amorphous InGaZnO4 (cooled at 3 K/ps), O atom (bonded to 2 In and 2 Ga; 3.41 Å from the defect) at an O vacancy (charge +2; the missing O was bonded to 1 In, 1 Ga and 2 Zn; nearest metals Ga at 1.9 Å, In at 2.1 Å, Zn at 2.5 Å, Zn at 2.5 Å and In at 3.7 Å); LAK on r2SCAN geometries (remark: such values missed their lab check; a learned potential made the glass); nuclear quadrupole coupling constant C_Q of ¹⁷O: -2.22 MHz
dimer-reconstructed Si(100)-(2×1) surface with each dimer atom capped by one H, etch step (*Si)SiF3 + F(g) → *Si• + SiF4(g) (F• breaking the last Si-Si back bond; once the site has reacted with 2 HF), cell area 1.18 nm²; HSE06-D3(BJ)//r2SCAN+rVV10 (remark: not checked against measurements); energy of the separated products relative to the separated reactants: -3.98 eV
reaction Ir(CH2CHCH2)2* + H* → Ir(CH2CHCH2)* + CH3CHCH2* on the Ir(211) surface; r2SCAN+rVV10//rev-vdW-DF2 (remark: the same calculation in rev-vdW-DF2 missed its lab check); ΔE‡ from the separately adsorbed reactants: 1.17 eV
non-polar orthorhombic HfO2 (space group Pbcn) co-doped with 12.5 cat.% In and 12.5 cat.% Ta, zero stress, one Hf24In4Ta4O64 special quasirandom structure (SQS); DFT-r2SCAN (remark: not checked against measurements); minimum pseudocubic lattice parameter: 4.886 Å; middle pseudocubic lattice parameter: 5.219 Å; longest cell edge in the pseudocubic setting: 5.752 Å
isolated neutral P–Lu atom pair, lowest electronic state found, relative to the separated-atom limit; scalar-relativistic LDA (remark: not checked against measurements); energy relative to the separated atoms at R = 1.2 Å: 45.50 eV; energy relative to the separated atoms at R = 1.3 Å: 28.40 eV; energy relative to the separated atoms at R = 1.4 Å: 17.62 eV; energy relative to the separated atoms at R = 1.5 Å: 10.59 eV; energy relative to the separated atoms at R = 1.6 Å: 5.652 eV; energy relative to the separated atoms at R = 1.8 Å: -0.400 eV
clean Mo(110) surface, reaction SiH2(NEt2)2 → C8H21N2Si* + H* (by C-H scission; SiH2(NEt2)2 = bis(diethylamino)silane), supercell area of 1.12 nm²; RPBE//r2SCAN+rVV10 (remark: r2SCAN+rVV10 missed its lab check on barriers); TS energy relative to separated reactants: -0.40 eV
clean Ru(0001) surface, reaction Ru(chd)(CO)3 → Ru(chd)(CO)2* + CO* (Ru(chd)(CO)3 = tricarbonyl(1,3-cyclohexadiene)ruthenium), 1.01 nm² surface unit cell, gas-phase pressure of 10 Pa; transition-state theory on rev-vdW-DF2//r2SCAN+rVV10 (remark: this method missed its lab check on sticking probabilities); common logarithm of the net per-site reaction rate in s⁻¹ at 150 °C, competition from other reactions ignored: 4.2; common logarithm of the net per-site reaction rate in s⁻¹ at 250 °C, competition from other reactions ignored: 4.1; common logarithm of the net per-site reaction rate in s⁻¹ at 350 °C, competition from other reactions ignored: 4.1; common logarithm of the net per-site reaction rate in s⁻¹ at 450 °C, competition from other reactions ignored: 4.1
non-crystalline In–Ga–Zn oxide with [In]:[Ga]:[Zn] = 2:2:1, O atom (bonded to 1 In, 1 Ga and 1 Zn; 3.50 Å from the defect) at interstitial H (charge +1; as a hydroxyl; nearest metals In at 2.3 Å, In at 2.6 Å, In at 2.7 Å, In at 2.7 Å and Ga at 3.0 Å); LAK on r2SCAN geometries (remark: such values missed their lab check; a learned potential made the glass; includes a lasting rearrangement of the glass); nuclear quadrupole coupling constant C_Q of ¹⁷O: 5.58 MHz
gas-phase dissociative ionization e⁻ + TiCp2Me → TiCp2⁺ + CH3 + 2 e⁻; r2SCAN-D4//ωB97X-D3(BJ) (remark: not checked against measurements); 0 K thermochemical limit for the reaction: 7.79 eV
TiI3* dissociation to TiI2* + I* on the Ti5Si3(0001) surface exposing both Si and Ti; harmonic transition-state theory on optB88-vdW//rev-vdW-DF2 (remark: the same calculation in rev-vdW-DF2 missed its lab check on barriers; the program warned about an electronic state; the saddle is mainly another motion than the bond's breaking); log10 kb (s⁻¹ per site, unit coverages) at 300 °C: 7.5
OH-terminated amorphous SiO2 (4.1 OH nm⁻²), RuO4 adsorbed on a full inhibitor layer of methanesulfonic acid (bound by MeSO3H + OH* → CH3SO3* + H2O; 3.4 per nm²), supercell area of 1.45 nm²; transition-state theory on rev-vdW-DF2//r2SCAN+rVV10 (remark: not checked against measurements; one patch of a glass that a learned potential made; the slab has a lower form; with estimated vibrations); Arrhenius activation energy for molecular desorption (250 °C): 0.28 eV; log10 of the molecular desorption rate constant in s⁻¹ at 150 °C: 12.0; log10 of the molecular desorption rate constant in s⁻¹ at 250 °C: 12.7; log10 of the molecular desorption rate constant in s⁻¹ at 350 °C: 13.1
wurtzite ZnO [P63mc], interstitial Na; DFT-HSE06; Na–O nearest-neighbour bond length for charge +1: 2.14 Å
zinc-blende GeSi, oxygen interstitial defect (O_i), Δμi = 0 for all elements, relative to the elemental phases; DFT-HSE06 (remark: a lower state may be missing; not checked against measurements); E_form (EF at midgap): -1.78 eV; energetically most favorable charge state, Fermi level halfway between VBM and CBM: 0.00 e; formation energy at the VBM for charge state 0: -1.78 eV
interstitial Cl in amorphous In-Zn oxide (In:Zn = 1:1), charge -1, as a chloride ion, with Cl bonded to In at 2.41 Å, Zn at 2.61 Å, Zn at 2.80 Å; DFT-r2SCAN (remark: a learned potential made the glass); harmonic wavenumber of the highest localised defect vibration (host immobilised): 320 cm⁻¹; net atomic charge of that Cl from Bader analysis: -0.68 e
Co [P63/mmc, hexagonal], Ti substituting for Co at the basal ⟨a⟩ edge dislocation, 1/3⟨11-20⟩(0001) slip system, line direction ξ = ⟨1-100⟩, 1 defect per 8.7 Å of line length; RPBE (remark: the same calculation in r2SCAN missed its lab check in other metals); defect–dislocation interaction energy, with attraction counted as positive: 0.36 eV
gas-phase dissociation TeMe(NHMe)⁺ → Te(NHMe) + CH3⁺; ωB97M-V//ωB97X-D3(BJ) (remark: not checked against measurements); dissociation energy at 0 K: 4.51 eV
LaSi2 [I41/amd], jump of one host Si atom into a neighboring Si vacancy, 2.44 Å jump with fractional vector -0.5, 0, 0.08; RPBE (remark: not checked against measurements); migration energy Em: 0.40 eV
gas-phase reaction Ru(CH2CHCHCH2)(CO)3 → Ru(CO)3 + CH2CHCHCH2; ωB97M(2)//PBE0-D3(BJ) (remark: not checked against measurements); molar enthalpy of reaction at 298 K: 303.3 kJ mol⁻¹
non-crystalline In–Ga–Zn oxide with [In]:[Ga]:[Zn] = 2:3:1, In atom (bonded to 6 O; 3.63 Å from the defect) at an O vacancy holding one H (charge -1; as H on metal; the missing O was bonded to 1 In and 2 Ga; nearest metals Ga at 2.0 Å, In at 2.1 Å, Ga at 2.2 Å, Ga at 2.6 Å and Ga at 3.4 Å); DFT-r2SCAN (remark: not checked against measurements; a learned potential made the glass; it may ionize in a larger cell; metals trap two of the electrons, and in HSE06 such forms are almost never as stable as charge +1; without the cell's charged background, about 0.2 eV higher per unit of positive charge; with the core hole its sign may differ); initial-state In 1s core-level shift (CLS) from the mean In binding energy in the defect-free film: -0.20 eV; In 1s BE shift (initial state only, same atom, defective minus pristine): -0.14 eV
the gas-phase ion-pair formation e⁻ + ZnMe(CH2SiMe3) → Zn(CH2SiMe3)⁺ + CH3⁻ + e⁻; B2GP-PLYP-D3(BJ)//ωB97X-D3(BJ) (remark: not checked against measurements); 0 K thermochemical limit for the reaction: 9.99 eV
O vacancy near the interface of SiO2 on the polar faces of 4H-SiC, 0.9 Å into the amorphous SiO2 from interface 1, the Si face (0001) of 4H-SiC against SiO2, site bonded to 2 Si; DFT-r2SCAN (remark: one site in one model; a metastable level in HSE06; the same calculation in HSE06 missed its lab check); E(+2/+1) − EV in terms of the 4H-SiC valence band edge: 0.31 eV
amorphous Si3N4 with 4.3 NH2 and 4.3 NH per nm², reaction [C2H3O2]* + Ru(EtCp)(dmpd) → dmpd* + [C2H3O2]Ru(EtCp) (Ru(EtCp)(dmpd) = (2,4-dimethylpentadienyl)(ethylcyclopentadienyl)ruthenium) at a full inhibitor layer of acetic acid (bound by AcOH + NH2* → C2H3O2* + NH3; 4.3 per nm²), less one molecule per cell,, 1.16 nm² cell; r2SCAN+rVV10 (remark: not checked against measurements; from a constrained structure, not a true saddle; its edge-sharing tetrahedra may be unusually reactive; one patch of a glass that a learned potential made; the slab has a lower form); TS energy relative to separated reactants: 4.01 eV; reaction barrier from the adsorbed state: 5.02 eV
amorphous In-Ga-Zn oxide (In:Ga:Zn = 1:3:2), Ga atom (bonded to 4 O; 3.79 Å from the defect) at an O vacancy holding two H (charge +2; as one H on metal and a hydroxyl; the missing O was bonded to 2 Ga and 1 Zn; nearest metals Ga at 1.9 Å, Ga at 2.0 Å, Zn at 2.9 Å, Ga at 3.3 Å and Ga at 3.3 Å); LAK on r2SCAN geometries (remark: such values missed their lab check; a learned potential made the glass); nuclear quadrupole coupling constant C_Q of ⁷¹Ga: -8.7 MHz
Ti_5 cluster on the clean GaN(10-10) surface, unreacted with the surface; DFT-PBEsol (remark: the same calculation in r2SCAN+rVV10 missed its lab check; rests on an intact structure that is metastable against reacting with the surface; the flat form isn't level); energy of the heaped or upright form less the flat-lying form: 0.10 eV
the product complex of the gas-phase protolysis Rh(C2H4)2Cp + N2H4 → Rh(NH2NH)(C2H4)2 + CpH, singlet; ωB97M-V//ωB97X-D3(BJ) (remark: not checked against measurements); H(298 K) − ΣH(free reactants, 298 K): 76.6 kJ mol⁻¹
bare TiO2 rutile (110) surface, Cl atom (in Cl3Hf; bonded to Hf, and to Ti of the surface; one of 2 alike) of the adsorbed product of the step HfCl4 → HfCl3* + Cl*, surface coverage 0.87 nm⁻²; HSE06 ΔSCF on r2SCAN+rVV10 geometries (remark: its lab check passed, but had no case like this; the product may have lower forms); Cl 2p3/2 BE (vs. E_vac of the adsorbate-free surface, one-point calibration to experiment): 204.44 eV
gas-phase reaction [La(NEtMe)3]2 → 2 La(NEtMe)3; a collision-limit estimate on ωB97M-V//PBE0-D3(BJ) (remark: not checked against measurements); maximum possible log10 k∞ at 200 °C, k∞ in s⁻¹: -3.1; maximum possible log10 k∞ at 300 °C, k∞ in s⁻¹: 1.0; maximum possible log10 k∞ at 400 °C, k∞ in s⁻¹: 3.9
θ-Al2O3 [C2/m], interstitial H next to interstitial H, charge 0, Cs symmetry, local vibrational mode: the 2nd highest of 5, mainly a rattling of the whole H2 molecule; HSE06 at r2SCAN's lattice; wave number within the harmonic approximation: 1276 cm⁻¹
gas-phase ion-pair process e⁻ + SnF(OH)2 → SnF(OH)⁺ + OH⁻ + e⁻; r2SCAN-D4//ωB97X-D3(BJ) (remark: not checked against measurements); 0 K thermochemical limit for the reaction: 10.20 eV
reaction CCCHCHCHO* + O* → CCCHCCHO* + OH* on the Cu(111) surface; RPBE//rev-vdW-DF2; ΔE‡ from the separately adsorbed reactants: 1.12 eV
removal of one fluorine atom from an isolated CH2FCN molecule to leave CH2CN, parent molecule: fluoroacetonitrile; ωB97M-V//ωB97X-D3(BJ) (remark: not checked against measurements); bond strength (BDE, 0 K): 4.21 eV
[Co(S2O3)(H2O)5](aq), octahedral, quartet, ligand bound by 1 S; ligand, in any protonation state: thiosulfate; B3LYP-D4/C-PCM with no outer waters; r(Co–S_lig): 2.413 Å; minimum Co–O(H2O) bond distance: 2.141 Å; longest Co–O(aqua) distance: 2.170 Å